C₅H₄N₂O₃Te₂ (space group P-1, No. 2); HSE06+D3(BJ); formation enthalpy -0.23 eV atom⁻¹
Ca₆SnSiNF (space group F-43m, No. 216); r2SCAN; cell parameter a 9.656 Å; crystal density 3.101 g/cm³; ⟨dNN⟩ 2.566 Å